First-principles data

Crystal, Space group, System, Functional, Remark, Bulk modulus [GPa], observed
SiGe, P-6m2, -, r2SCAN, -, 84, -
AlBNP, P-6m2, -, PBE+D3(BJ), -, 87, -
CdCo2MgO4, Pm, -, PET-OMat-S (machine-learned potential), not the ground state, 111, -
ordered In0.5Ga0.5Se, P-6m2, -, MACE-MPA-0+D3(BJ) (machine-learned potential), -, 32, -
AlGa2In2P5, C2, C2 site ordering, PET-OMat-S+D3(BJ) (machine-learned potential), -, 75, -
Ge3Si7, Cm, -, LDA, -, 90, -
1T-HfSe2, P-3m1, -, optB88-vdW, -, 35, -
rock salt GaP, -, -, RPBE, -, 86, GaP (F-43m): bulk modulus = 88.3 GPa
ordered InAs0.75Sb0.25, P3m1, -, PET-OMat-S (machine-learned potential), -, 43, -
BiIn3O6, R3, -, MACE-MPA-0 (machine-learned potential), -, 132, -
CCr4N3, Pm-3m, under 7.5 GPa pressure, PET-OMat-S (machine-learned potential), -, 250, -
ordered Sn0.25Ge0.125Si0.625, Cmm2, -, GFN1-xTB (tight binding), -, 71, -
C3Nb2TaTi, R3m, -, MACE-MPA-0 (machine-learned potential), -, 236, -
rock-salt InSb, Fm-3m, -, PET-MAD-S 1.6 (machine-learned potential), -, 51, "InSb (zincblende, F-43m): bulk modulus = 47 GPa"
Ge2O8SiZr, Pmmm, -, SevenNet-l3i5 (machine-learned potential), -, 212, -
ordered Cs0.5K0.5F, R-3m, under 2 GPa pressure, PET-OMAD-S (machine-learned potential), -, 37, -